At the MS2 level, Sn3GeSi2N8 in Imm2, no. 44 shows a calculated largest gap near E_F of 1.078 eV and a calculated energy separation between the highest filled and lowest empty states of 1.078 eV. According to DFT (PBEsol), Nb substituting for Ti in γ-TiAl in P4/mmm (1 in 16) has a lattice constant a of 2.794 Å, a lattice constant c of 4.046 Å, an avg. dopant–NN distance (12 neighbors) of 2.824 Å and a relative change in mean atomic volume of 0.193 %. According to DFT (PBE), a (101)-oriented surface of CoNiSi4 in P4/mmm, no. 123 (6.2 Å slab) has a calculated band gap of 0.00 eV. According to DFT (PBE), a (001)-oriented surface of FeNiSi2 in P21, no. 4 (13.4 Å slab) (remark: doubtful) has an E_vac − E_F of 4.53 eV. At the MS2 level, a neutral Si vacancy (next to 2 C) in Ge3Si2C in Cm (36-atom cell) shows a DOS within ~0.4 eV of E_F of 0.188 states/eV per atom. At the HSE06+D3(BJ) level, a neutral tellurium monovacancy (site 1 of 3) in a sheet of Bi4SeTe5 (periodic cell with 20 atoms) shows a calculated largest gap near E_F of 0.770 eV and a calculated energy separation between the highest filled and lowest empty states of 0.770 eV. According to DFT (LDA), V2AlB2 in Cmmm, no. 65 has a DOS within ~0.4 eV of E_F of 0.920 states/eV per atom and a highest spin magnetic moment among all atomic sites of 0.000 Bohr magnetons. According to PBE+D3, a (010)-oriented surface of BaSeS in Cc, no. 9 (4.8 Å slab) has an ionization potential of 5.28 eV. At the DFT (PBEsol) level, the (100) surface of Zr4PtZn in C2/m (5.4 Å film) shows a surface formation energy of 2.16 J/m^2. At the MACE-MPA-0 (machine-learned potential) level, a (110)-oriented surface of bcc molybdenum (13.4 Å slab) shows a surface formation energy of 2.75 J/m^2. When Mo (bcc, Im-3m) is measured, the mean surface energy is 2.2 J/m². At the DFT (PBEsol) level, a neutral tin monovacancy (site 1 of 2) in HfSn3O8 in C222, no. 21 (periodic cell with 36 atoms) shows a calculated largest gap near E_F of 2.145 eV and a calculated energy separation between the highest filled and lowest empty states of 0.000 eV. At the r²SCAN+D3(BJ) level, a 2D slab of Hf2S3Se in Cm, no. 8 (3L) shows a mean nearest-neighbor separation of 2.559 Å, a vertical distance between the top and bottom atoms of 15.04 Å and an average layer spacing d_avg of 5.999 Å. According to WC, a (010)-oriented surface of In3PAsSb in Cm, no. 8 (6.5 Å slab) has a calculated band gap of 0.36 eV. At the MACE-MPA-0 (machine-learned potential) level, CoNiB in Fmmm shows an E_form of -0.26 eV atom⁻¹. According to WC, the (001) surface of B20 CoSi in P213 (6.6 Å film) (remark: doubtful: it includes the strain energy of another functional's geometry) has a surface formation energy of 2.34 J/m^2. According to DFT (PBE), a neutral selenium-on-tellurium antisite defect (site 5 of 6) in WMo3Se2Te6 in P3m1, no. 156 (periodic cell with 36 atoms) has a calculated largest gap near E_F of 0.362 eV and a calculated energy separation between the highest filled and lowest empty states of 0.362 eV.